Simulation summary

crystal, space group, system, method, remark, result
Si2N2O, Cmc21, "Cu on Si's site, charge 0, spin 3/2, about C1 symmetry, nucleus: Cu with 1 O at 1.81 Å and 3 N at 1.87 to 1.89 Å, part of the defect and with the most spin", r2SCAN on HSE06 geometries, -, site spin magnetisation (Voronoi-cell integration) 0.935 electrons
monoclinic ordered Hf₀.₅Zr₀.₅O₂, No. 7, "La_Hf, polar orthorhombic phase, Hf and Zr in alternate (001) planes, charge 0, spin 1/2, about C1 symmetry, nucleus: La with 8 O at 2.22 to 3.03 Å, part of the defect, 4.7 Å from the atom with the most spin", PBEsol on HSE06 geometries, "a lower, rearranged state exists; the defect's images may have set the spin's place", site spin magnetisation (Voronoi-cell integration) 0.013 electrons
monoclinic IGZO (InGaZnO₄), No. 10, "Co_Ga, Ga and Zn ordered in rows, charge +1, spin 3/2, about Cs symmetry, nucleus: Zn with 4 O at 1.97 to 2.01 Å, 3.36 Å from the atom with the most spin, mean of 2 alike", r2SCAN on HSE06 geometries, the ground state is unsure, site spin magnetisation (Voronoi-cell integration) 0.011 electrons
4H-silicon carbide, No. 186, "(V_C + V_Si) complex, 4H polytype, charge -3, spin 1/2, on the hexagonal site of C and the quasi-cubic site of Si, about Cs symmetry, nucleus: C with 4 Si at 1.87 to 1.90 Å, 4.82 Å from the atom with the most spin, mean of 2 alike", r2SCAN on HSE06 geometries, -, site spin magnetisation (Voronoi-cell integration) 0.036 electrons
diamond cubic silicon, No. 227, "(S_Si + Oᵢ) complex, charge +1, spin 1/2, about C1 symmetry, nucleus: Si with 4 Si at 2.35 to 2.36 Å, 3.65 Å from the atom with the most spin", HSE06, -, site spin magnetisation (Voronoi-cell integration) 0.028 electrons; Ns↑ − Ns↓ in the atom's PAW sphere 0.004 electrons; p-projected spin magnetization within the atom's PAW sphere 0.005 electrons; Nd↑ − Nd↓ in the atom's PAW sphere 0.002 electrons
anatase TiO2, I41/amd, "Fe on Ti's site, charge 0, spin 2, about D2d symmetry, nucleus: Ti with 6 O at 1.89 to 2.01 Å, 3.78 Å from the atom with the most spin, mean of 4 alike", DD-PBE0 on HSE06 geometries, -, site spin magnetisation (Voronoi-cell integration) 0.017 electrons
wurtzite gallium nitride, No. 186, "Niᵢ, charge +2, spin 1, about C3v symmetry, nucleus: Ga with 4 N at 1.91 to 2.01 Å and 1 Ni at 2.63 Å, 2.63 Å from the atom with the most spin, mean of 3 alike", DD-PBE0 on HSE06 geometries, -, site spin magnetisation (Voronoi-cell integration) -0.002 electrons
monoclinic hafnia, No. 14, "(V_O + V_O) complex, charge -1, spin 1/2, on the O site with 4 Hf at a mean 2.20 Å and the O site with 4 Hf at a mean 2.20 Å, about Ci symmetry, nucleus: Hf with 7 O at 2.04 to 2.24 Å, 4.05 Å from the atom with the most spin, mean of 2 alike", r2SCAN on HSE06 geometries, -, site spin magnetisation (Voronoi-cell integration) 0.002 electrons